First-principles data

## Sc2GeO4 in R-3m, #166
optB86b-vdW results
density of states within about 0.2 eV of the Fermi level: 0.309 states/eV per atom

## calcium gold antimonide CaAuSb in P6_3mc, #186
LDA results
density of states within about 0.2 eV of the Fermi level: 0.064 states/eV per atom
shear modulus (Hill average): 36.46 GPa
Young's modulus (Hill average): 93.89 GPa
elastic constant C11: 140.9 GPa
elastic constant C12: 79.90 GPa
elastic constant C13: 42.61 GPa

## Cr3Si-type Nb3Si, (001)-plane biaxial strain: +1%
rev-vdW-DF2 results
density of states within about 0.2 eV of the Fermi level: 1.363 states/eV per atom

## Mg2LiAg intermetallic in Fm-3m, #225, in the unit cell of Mg2PtAg
r²SCAN+rVV10 results
density of states within about 0.2 eV of the Fermi level: 0.303 states/eV per atom
mean Fermi velocity: 11.03 10⁵ m/s
Drude plasma energy (mean over directions): 7.945 eV
resistivity times mean free path, ρλ (mean over directions): 9.102 10⁻¹⁶ Ω m²

## GaMo4C2As in P-6m2, #187, in the unit cell of V4GaC2As
SOGGA results
density of states within about 0.2 eV of the Fermi level: 0.514 states/eV per atom

## HfTiPd in P4/nmm
PBEsol results
density of states within about 0.2 eV of the Fermi level: 0.666 states/eV per atom
shear modulus (Hill average): 62.75 GPa
Young's modulus (Hill average): 165.4 GPa
elastic constant C11: 234.9 GPa
elastic constant C12: 99.13 GPa
elastic constant C13: 127.7 GPa

## Ni5Cd in P4/mmm
MS2 results
density of states within about 0.2 eV of the Fermi level: 0.808 states/eV per atom
spin polarisation near the Fermi level: -57.87 %
largest spin moment on one atom: 0.788 μB

## rock-salt HfN in Fm-3m, +1.6% uniaxial strain along [111], other dimensions held
HSE06 results
density of states within about 0.2 eV of the Fermi level: 0.267 states/eV per atom
mean Fermi velocity: 12.16 10⁵ m/s
energy relative to the unstrained cell: 3.695 meV/atom
uniaxial stress, positive in tension: 6.624 GPa